Calculated properties

When NiIn<sub>6</sub>Bi<sub>2</sub> (P-62m) is calculated with PBEsol, the formation energy from the elements is -0.01 eV per atom.
We ran HLE16 on CsSrCaO6I (R3) and found that its average high-frequency dielectric constant is 2.793, its isotropically averaged refractive index n(λ → ∞) is 1.671 and its n<sub>e</sub> − n<sub>o</sub> is -0.037.
We ran PBEsol on substitutional cesium on the barium site in cubic barium difluoride (1 in 8) and found that its ΔE<sub>sub</sub> is 6.80 eV.
We ran r2SCAN+rVV10 on a neutral Ag vacancy (9-fold site) in Ca3Ag4Al7 (P-1) (28-atom cell) and found that its near-Fermi-level density of states (DOS, window half-width ≈ 0.4 eV) is 0.348 states/eV per atom.
When a (0 1 0)-oriented PbSnSTe surface (P2<sub>1</sub>/m) (10.8 Å film) is calculated with PBEsol, the specific surface energy is 0.38 J m-2.
We ran PBEsol on a (1 0 1)-oriented Co<sub>4</sub>PdAl<sub>5</sub> surface (P4/mmm) (11.0 Å film) and found that its near-Fermi-level density of states (DOS, window half-width ≈ 0.2 eV) is 0.603 states/eV per atom, its spin polarization near the Fermi level is -16.46 % and its highest spin magnetic moment among all atomic sites is 1.343 μB.
When a neutral Ta vacancy (site 2 of 2) in Zr3Ta2Ti3Si8 (Pm) (32-atom cell, from the pure elements) is calculated with PET-OMat-S (machine-learned potential), the defect formation energy is 2.49 eV.
We ran HSE06 on V<sub>3</sub>Cr<sub>5</sub> (Im-3m) and found that its near-Fermi-level density of states (DOS, window half-width ≈ 0.4 eV) is 0.582 states/eV per atom.
When substitutional carbon on the oxygen site (site 3 of 4) in LaBCO (P4mm) (1 in 28) is calculated with PBEsol, the near-Fermi-level density of states (DOS, window half-width ≈ 0.4 eV) is 0.429 states/eV per atom.
We ran RS-DDH on BiSbV2O8 (I-4) and found that its calculated E<sub>gap</sub> is 2.82 eV.
We ran r2SCAN-L on a neutral nickel vacancy (4-fold site) in TiCoNi<sub>2</sub>Si<sub>2</sub> (P2<sub>1</sub>/m) (24-atom cell) and found that its near-Fermi-level density of states (DOS, window half-width ≈ 0.4 eV) is 0.695 states/eV per atom.
We ran r²SCAN on Ti<sub>3</sub>Mo<sub>2</sub>Si<sub>3</sub> (Amm2) and found that its near-Fermi-level density of states (DOS, window half-width ≈ 0.4 eV) is 0.690 states/eV per atom.